compound  symmetry  system  expt.  method  remark  result
C38-type MnAlGe  -  [100] axis strained uniaxially by -1%  unstrained MnAlGe (Cu2Sb type, P4/nmm): ordered moment = 1.7 μB (for Mn, M(I) site)  LDA  -  density of electronic states g(E) within roughly 0.2 eV on either side of the Fermi level 0.600 states/eV per atom; spin polarization P close to the Fermi level -20.15 %; largest single-site spin moment (m_max) 2.121 Bohr magnetons
Co5Al4Sn  P4/mmm  -  -  GGA-PBEsol  -  density of electronic states g(E) within roughly 0.2 eV on either side of the Fermi level 0.500 states/eV per atom
Hf2TiSe3Te3  P3m1  -  -  r2SCAN+rVV10  doubtful: the average over energy may be far from the value at the Fermi level itself, and can even change the other way  density of electronic states g(E) within roughly 0.2 eV on either side of the Fermi level 0.218 states/eV per atom
YNi2In  P63/mmc  -  -  SCAN  -  density of electronic states g(E) within roughly 0.2 eV on either side of the Fermi level 0.668 states/eV per atom
PdNiPtSi2  Pmc21  +2.4% (100) biaxial strain, out-of-plane dimension fixed  -  r2SCAN+SOC  -  density of electronic states g(E) within roughly 0.2 eV on either side of the Fermi level 0.169 states/eV per atom
UIrGa5  P4/mmm  -  -  LDA  -  density of electronic states g(E) within roughly 0.2 eV on either side of the Fermi level 0.621 states/eV per atom
Re5Ga  Cmmm  -  -  optB86b-vdW  -  density of electronic states g(E) within roughly 0.2 eV on either side of the Fermi level 0.952 states/eV per atom
ErZrBi  P4/nmm  -  -  HSE06  doubtful  density of electronic states g(E) within roughly 0.2 eV on either side of the Fermi level 1.285 states/eV per atom
MoAl  Pmma  -  -  optB86b-vdW  -  density of electronic states g(E) within roughly 0.2 eV on either side of the Fermi level 0.568 states/eV per atom; Fermi-surface average of v_F 5.189 10⁵ m/s
VRe7  P4/mmm  on the lattice of VW7  -  r²SCAN  -  density of electronic states g(E) within roughly 0.2 eV on either side of the Fermi level 0.866 states/eV per atom; shear modulus (VRH average) 119.7 GPa; E_Hill 312.6 GPa; stiffness matrix element C11 436.2 GPa; stiffness matrix element C12 151.7 GPa; stiffness matrix element C13 213.2 GPa
PbZnTe2  P4/mmm  -  -  GGA-PBEsol  -  density of electronic states g(E) within roughly 0.2 eV on either side of the Fermi level 0.417 states/eV per atom
Cu6Sn  R-3m  +2.25% (10-10) biaxial strain  -  SOGGA  -  density of electronic states g(E) within roughly 0.2 eV on either side of the Fermi level 0.297 states/eV per atom; strain energy 3.835 meV/atom; mean in-plane stress σ_∥ (positive = tensile) 2.132 GPa
MoRu2  C2/m  +3% uniaxial strain along [100]  -  r²SCAN  -  density of electronic states g(E) within roughly 0.2 eV on either side of the Fermi level 0.800 states/eV per atom; strain energy 15.12 meV/atom; tension-positive uniaxial stress 11.11 GPa
MgAuP  P63/mmc  -  -  GGA-PBEsol  -  density of electronic states g(E) within roughly 0.2 eV on either side of the Fermi level 0.201 states/eV per atom
SnHfWS6  P3m1  -  -  rev-vdW-DF2  -  density of electronic states g(E) within roughly 0.2 eV on either side of the Fermi level 0.209 states/eV per atom
Ti2Rh2Co2ZnAl  P-4m2  -  -  WC  -  density of electronic states g(E) within roughly 0.2 eV on either side of the Fermi level 0.617 states/eV per atom
Ru2Al3  I4/mmm  P = 2.5 GPa  -  GGA-PBEsol  -  density of electronic states g(E) within roughly 0.2 eV on either side of the Fermi level 0.261 states/eV per atom
Mg3Y3PtCu2  P-62m  P = 4 GPa  -  r²SCAN  -  density of electronic states g(E) within roughly 0.2 eV on either side of the Fermi level 0.934 states/eV per atom
Ni2Te3  R-3m  at 4.5 GPa  -  r2SCAN+rVV10  -  density of electronic states g(E) within roughly 0.2 eV on either side of the Fermi level 0.506 states/eV per atom
LaCuGe  P-6m2  -  -  HSE06  -  density of electronic states g(E) within roughly 0.2 eV on either side of the Fermi level 0.422 states/eV per atom; Fermi-surface average of v_F 2.800 10⁵ m/s
D019 WCo3  P63/mmc  +2.4% (0001) biaxial strain, out-of-plane dimension fixed  -  HSE06  -  density of electronic states g(E) within roughly 0.2 eV on either side of the Fermi level 0.556 states/eV per atom; spin polarization P close to the Fermi level -28.04 %; largest single-site spin moment (m_max) 1.575 Bohr magnetons
Pd5Si  P-62m  -  -  MVS  -  density of electronic states g(E) within roughly 0.2 eV on either side of the Fermi level 0.633 states/eV per atom
Ba2SnIn  Cm  uniaxial ε_[100] = -4.5%, ε_⊥ = 0  -  HLE17  -  density of electronic states g(E) within roughly 0.2 eV on either side of the Fermi level 0.706 states/eV per atom; Fermi-surface average of v_F 3.257 10⁵ m/s
UAsTe  P4/nmm  +3% (001) biaxial strain  unstrained UAsTe (UGeTe type, I4/mmm): ordered moment = 1.6 μB (for U)  AM05+SOC  -  density of electronic states g(E) within roughly 0.2 eV on either side of the Fermi level 1.893 states/eV per atom; largest single-site spin moment (m_max) 1.625 Bohr magnetons; maximum absolute site-resolved orbital moment m_orb 2.796 Bohr magnetons
Ti2Ru2Co2ZnAl  P-4m2  -  -  MS0  -  density of electronic states g(E) within roughly 0.2 eV on either side of the Fermi level 0.634 states/eV per atom
RuPd3Co2Si3  Amm2  -  -  r²SCAN  -  density of electronic states g(E) within roughly 0.2 eV on either side of the Fermi level 0.423 states/eV per atom; spin polarization P close to the Fermi level -22.43 %; shear modulus (VRH average) 69.89 GPa; E_Hill 186.3 GPa; largest single-site spin moment (m_max) 1.507 Bohr magnetons; ν_VRH 0.333
Sr2Ni6Sn  C2/m  +0.5% uniaxial strain along [100]  -  HSE03  -  density of electronic states g(E) within roughly 0.2 eV on either side of the Fermi level 0.353 states/eV per atom; strain energy 0.092 meV/atom; tension-positive uniaxial stress 0.202 GPa
Sb4SeTe5  Imm2  -  -  PBEsol+D3(BJ)  -  density of electronic states g(E) within roughly 0.2 eV on either side of the Fermi level 0.642 states/eV per atom
Zr2MoGe2Si4  C222  -  -  r²SCAN  -  density of electronic states g(E) within roughly 0.2 eV on either side of the Fermi level 0.257 states/eV per atom
AgInSe2  R-3m  -  -  GGA-PBEsol  -  density of electronic states g(E) within roughly 0.2 eV on either side of the Fermi level 0.375 states/eV per atom; Fermi-surface average of v_F 4.684 10⁵ m/s
LaZnGe  P63/mmc  with the lattice vectors of CaZnGe  -  HSE06  -  density of electronic states g(E) within roughly 0.2 eV on either side of the Fermi level 0.684 states/eV per atom; shear modulus (VRH average) 58.52 GPa; E_Hill 144.2 GPa; stiffness matrix element C11 191.3 GPa; stiffness matrix element C12 37.56 GPa; stiffness matrix element C13 68.29 GPa
Ag5Cd2  P-1  with the lattice vectors of Ag5Zn2  -  r²SCAN  -  density of electronic states g(E) within roughly 0.2 eV on either side of the Fermi level 0.261 states/eV per atom